Computed values

Task: estimate the r2SCAN+D3(BJ)-ATM+SOC result for BaIrAs2 (Cmcm).
Answer: calculated bandgap 0.00 eV

Task: estimate the DFT-PBEsol result for monoclinic B4 Fe1 Mn3 (Pm).
Answer: density of states within about 0.4 eV of the Fermi energy 0.553 states/eV per atom, spin polarization P close to the Fermi level -10.48 % and maximum spin magnetic moment on a single atom 1.801 Bohr magnetons

Q: What does MACE-MPA-0 (machine-learned potential) give for Cu substituting for Pd in MnP-type PdSi (Pnma) (1 in 16)?
A: The substitutional energy is 1.40 eV.

Task: estimate the DFT-PBEsol result for an orthorhombic K1 Li1 O1(001) slab (Cmce) (6.4 Å thick).
Answer: IP 3.73 eV

Task: estimate the DFT (LDA) result for Ge substituting for Si in YMo2Si2C (P4/mmm) (1 in 16) (remark: doubtful: it includes the strain energy of another functional's geometry).
Answer: substitutional energy 0.32 eV

Task: estimate the DFT (r2SCAN) result for a neutral platinum-on-iron antisite (next to 6 Ni, 4 Pd and 2 Pt) in monoclinic Fe3 Ni5 Pd3 Pt1 (Pm) (supercell of 24 atoms).
Answer: density of states within about 0.4 eV of the Fermi energy 0.711 states/eV per atom, spin polarization P close to the Fermi level -57.42 %, M_tot per cell 26.54 Bohr magnetons and maximum spin magnetic moment on a single atom 3.389 Bohr magnetons

Task: estimate the DFT (r2SCAN) result for an orthorhombic ordered Cd₀.₅Hg₀.₅S(100) slab (Pna2₁) (14.3 Å thick).
Answer: γ_surf 0.31 J m⁻²

Q: What does mBEEF give for Ga substituting for Cu (site 1 of 2) in Cu3PSe4 (Pmn21) (1 in 12) (remark: doubtful: it includes the strain energy of another functional's geometry)?
A: The substitutional energy is 0.95 eV.

Q: What does hybrid DFT (HSE06) give for a neutral vacancy on the gallium sublattice in tetragonal Ba3 Ga2 (P4/mbm) (in the barium-rich limit, using a cell of 40 atoms) (remark: doubtful: it includes the strain energy of another functional's geometry)?
A: The formation energy E_f is 0.11 eV.

Task: estimate the DFT (LDA) result for copper aluminate spinel.
Answer: density of states within about 0.4 eV of the Fermi energy 0.719 states/eV per atom and maximum spin magnetic moment on a single atom 0.000 Bohr magnetons

Task: estimate the vdW-DF2 result for a hcp nickel(10-11) slab (P6₃/mmc) (7.5 Å thick).
Answer: magnetization M 0.68 μB per atom

Q: What does hybrid DFT (HSE06) give for a neutral vacancy on the selenium sublattice (site 2 of 2) in orthorhombic ordered ScSe₀.₇₅S₀.₂₅ (Cmmm) (32-site supercell, all Δμ = 0 relative to the elemental phases) (remark: doubtful: it includes the strain energy of another functional's geometry)?
A: The formation energy E_f is 4.00 eV.